| Formula | System | Method | Remark | Result |
|---|---|---|---|---|
| antipolar Pbca-HfO2 with 6.25% of the host cations replaced by titanium | lattice-matched to the polar phase's (001) plane under -3% biaxial strain, own minimum-energy orientation, cation disorder from a single Hf30Ti2O64 SQS | r²SCAN+rVV10 | - | mean Bader net atomic charge on titanium 2.36 e; mean Bader net atomic charge on hafnium 2.73 e; mean Bader net atomic charge on oxygen -1.35 e |
| tetragonal (P42/nmc) Hf0.5Zr0.5O2 with Ti on 6.25% of the cation sites | clamped to the polar phase's (001) plane at 0% biaxial strain, in its own lowest orientation, one quasi-random Hf15Zr15Ti2O64 cell | r²SCAN+rVV10 | - | mean Bader net atomic charge on titanium 2.34 e; mean Bader net atomic charge on hafnium 2.73 e; mean Bader net atomic charge on zirconium 2.70 e; mean Bader net atomic charge on oxygen -1.35 e |
| Hf0.5Zr0.5O2:Ti (Pca2₁, Ti on 18.8% of cation sites) | zero stress, one Hf13Zr13Ti6O64 special quasirandom structure (SQS) | r²SCAN+rVV10 | - | mean Bader net atomic charge on titanium 2.35 e; mean Bader net atomic charge on hafnium 2.73 e; mean Bader net atomic charge on zirconium 2.69 e; mean Bader net atomic charge on oxygen -1.32 e |
| polar orthorhombic (Pca21) ZrO2 with Ti on 3.12% of the cation sites | stress-free, one quasi-random Zr31TiO64 cell | r²SCAN+rVV10 | - | mean Bader net atomic charge on titanium 2.36 e; mean Bader net atomic charge on zirconium 2.69 e; mean Bader net atomic charge on oxygen -1.34 e |
| HfO2:Ti (Pca2₁, Ti on 6.25% of cation sites) | zero stress, one Hf30Ti2O64 special quasirandom structure (SQS) | r²SCAN+rVV10 | - | mean Bader net atomic charge on titanium 2.36 e; mean Bader net atomic charge on hafnium 2.73 e; mean Bader net atomic charge on oxygen -1.35 e |
| ZrO2:Ti (Pca2₁, Ti on 6.25% of cation sites) | (111) film, in-plane biaxial strain 0%, a single quasi-random Zr30Ti2O64 configuration | r²SCAN+rVV10 | - | mean Bader net atomic charge on titanium 2.35 e; mean Bader net atomic charge on zirconium 2.69 e; mean Bader net atomic charge on oxygen -1.33 e |
| ZrO2:Ti (Pca2₁, Ti on 12.5% of cation sites) | (111) film, in-plane biaxial strain +2%, a single quasi-random Zr28Ti4O64 configuration | r²SCAN+rVV10 | the polar phase is strongly distorted | mean Bader net atomic charge on titanium 2.36 e; mean Bader net atomic charge on zirconium 2.69 e; mean Bader net atomic charge on oxygen -1.32 e |
| polar orthorhombic (Pca21) ZrO2 with Ti on 25% of the cation sites | stress-free, one quasi-random Zr24Ti8O64 cell | r²SCAN+rVV10 | - | mean Bader net atomic charge on titanium 2.36 e; mean Bader net atomic charge on zirconium 2.69 e; mean Bader net atomic charge on oxygen -1.30 e |